Calculated properties

According to HSE06, Zn2SSe in I-42d (-1% biaxial strain in the (110) plane) (remark: without LO-TO splitting) has a maximum zone-center phonon frequency (no LO-TO splitting) of 314 cm^-1.
According to HSE06, orthorhombic AgAuSn8 in #21 (+1% biaxial strain parallel to (100)) has a cell volume per atom of 25.8 A^3/atom.